compound & symmetry & system & method & result \\
\hline
hexagonal CdS & - & +1.5% uniaxial strain along [1-100] & rSCAN & total energy per atom referenced to zero strain 0.868 meV per atom; uniaxial tensile stress (negative in compression) 0.754 GPa \\
rhombohedral CdCN$_{2}$ & R$\bar{3}$m & -0.5% biaxial strain in the (0001) plane & DFT-PBEsol & total energy per atom referenced to zero strain 0.268 meV per atom; half-trace of the in-plane stress tensor (compression negative) -0.665 GPa \\